Computed values

## Y-Pd-Al compound YPd5Al2 in I4/mmm
r²SCAN results
density of states within about 0.2 eV of the Fermi level: 0.260 states/eV per atom

## La3Ni4Si2 in C2/m, (010) surface, 6.0 Å film
r2SCAN+rVV10 results
density of states within about 0.2 eV of the Fermi level: 0.907 states/eV per atom

## Y2GeAs in Cmcm
r²SCAN results
density of states within about 0.2 eV of the Fermi level: 0.320 states/eV per atom

## Ti-Nb-Co compound Ti2NbCo, (110) film, ca. 8 Å thick, in the ordered crystal's own setting, outermost Co sites occupied by Ir
r²SCAN results
density of states within about 0.2 eV of the Fermi level: 1.007 states/eV per atom

## Y2ZrAs3 in I4/mmm
r2SCAN+SOC results
density of states within about 0.2 eV of the Fermi level: 0.279 states/eV per atom

## Zr-Pd-Zn compound ZrPd5Zn4 in P4/mmm
HSE06 results
density of states within about 0.2 eV of the Fermi level: 0.367 states/eV per atom

## Sc2CuS in Cmcm, (001) surface, 11.2 Å film
HSEsol results
density of states within about 0.2 eV of the Fermi level: 0.394 states/eV per atom

## TaWN (tantalum tungsten nitride) in P4/nmm
r²SCAN results
density of states within about 0.2 eV of the Fermi level: 0.250 states/eV per atom

## Zr-Ir-Ni-Al compound ZrIrNiAl in F-43m, (110) surface, film 8.8 angstroms in thickness
r²SCAN results
density of states within about 0.2 eV of the Fermi level: 0.622 states/eV per atom

## Mn-Zn-Ga compound Mn5ZnGa2 in I4/mmm, (100) surface, film 3.8 angstroms in thickness
r2SCAN+SOC results
density of states within about 0.2 eV of the Fermi level: 0.680 states/eV per atom
largest spin moment on one atom: 3.738 μB
largest orbital moment on one atom, in size: 0.006 μB

## V-Al compound V5Al3 in I4/mmm, (100) surface, film 3.7 angstroms in thickness
HISS results
density of states within about 0.2 eV of the Fermi level: 0.599 states/eV per atom

## (001) Ba4TeI4 surface in C2/m, film 10.3 angstroms in thickness
PBEsol results
density of states within about 0.2 eV of the Fermi level: 0.429 states/eV per atom